DFT results

Task: estimate the r²SCAN result for an O atom (bonded to 1 In, 1 Ga and 1 Zn; 2.70 Å from the defect) at interstitial H (charge -1; as H on metal; nearest metals Zn at 1.6 Å, In at 1.9 Å, Zn at 2.6 Å, Ga at 3.0 Å and In at 3.3 Å) in InGaZnO4 (amorphous) (remark: not checked against measurements; a learned potential made the glass; usually not the lowest form at this charge; without the cell's charged background, about 0.2 eV higher per unit of positive charge; with the core hole its sign may differ).
Answer: initial-state O 1s binding-energy shift (relative to its element's mean in the defect-free film) 0.13 eV and initial-state O 1s binding-energy shift (relative to the same atom without the defect) 0.29 eV

Task: estimate the HSE06 ΔSCF on r²SCAN+rVV10 geometries result for a C atom (in a molecule with no bond to the surface; bonded to 3 H and Si; one of 3 alike) of intact adsorbed SiMe3Cl on amorphous SiO2 with 4.1 OH per nm² (coverage 0.69 per nm²) (remark: its lab check passed, but had no case like this; one small patch, and a learned potential made the glass; the surface is metastable, as it has a lower form).
Answer: core-level C 1s binding energy (from the vacuum level of the adsorbate-free surface, calibrated to one measured line) 289.51 eV